First-principles data

Calculations on the band of the symmetric C-H stretch of CH3 bonded to C (one mode per cell) at the reacting site after the step O-SiMe3* + ZnEt2 → O-ZnEt* + SiMe3Et (earlier: SiMe3(NMe2) binds at O-H and loses NMe2 as HNMe2) on OH-terminated α-cristobalite SiO2(101) with 4.9 single Si-OH groups per nm² (simulation cell of 1.6 nm²) with r²SCAN+rVV10 (remark: such values missed their lab check in r2SCAN+rVV10; the product may have lower forms) yield a harmonic wavenumber of 3001 cm-1, an anharmonic wavenumber (Morse estimate) of 2869 cm-1 and a harmonic wavenumber with D in place of H of 2157 cm-1.